First-principles data

transformation of surface-bound Hf(NH2)F3 into surface-bound Hf(HF)(NH)F2 on the hafnium/nitrogen-terminated (100) face of HfN by optB88-vdW//rev-vdW-DF2 (remark: this method puts whole depositions too far uphill) => energy change of the surface reaction, each species adsorbed on its own 2.72 eV